Crystal  Symmetry  Case  Method  Result
InGaAl4As6  C222  +2.4% biaxial strain in the (001) plane, other dimensions held  PBEsol  m_e* 0.06 mₑ
Ga2SeS  P-6m2  -  PBE+D3(BJ)  computed minimum direct band gap 1.079 eV